HfPtSi (space group F4̄3m, no. 216) by MACE-MPA-0 (machine-learned potential) => shear modulus (Hill average) 62.92 GPa, Young's modulus (Hill average) 169.8 GPa, elastic constant C11 256.7 GPa, elastic constant C12 153.0 GPa, elastic constant C44 71.60 GPa, Poisson's ratio (Hill average) 0.349
CuInSn (space group R-3m) by hybrid DFT (HSE06) (remark: doubtful: it includes the strain energy of another functional's geometry) => energy relative to the F-43m structure 6.57 meV/atom